Simulation summary

[vdW-DF3-opt2] monoclinic BeZn3Te3S [Cm, monoclinic] (remark: doubtful: it includes the strain energy of another functional's geometry): formation energy = -0.54 eV per atom
[SevenNet-0 (machine-learned potential)] monoclinic Mg6TiNb2Pb3 [C2/m, monoclinic]: formation energy = 0.15 eV per atom
[PBEsol] chalcopyrite copper gallium sulfide [I-42d, tetragonal]: formation energy = -0.62 eV per atom
[optB88-vdW] orthorhombic YRhAuCu [Pmmm, orthorhombic]: formation energy = -0.58 eV per atom
[HSE06] monoclinic TiIn3N4 [Pm, monoclinic]: formation energy = -0.22 eV per atom
[PBEsol] rhombohedral AuVO3 [R-3, rhombohedral]: formation energy = -1.41 eV per atom
[r2SCAN+SOC] Ti2TaMo3 [Cmm2]: formation energy = -0.04 eV per atom
[MS1] BaLaV2O5 [P4/mmm] (remark: doubtful: it includes the strain energy of another functional's geometry): formation energy = -2.83 eV per atom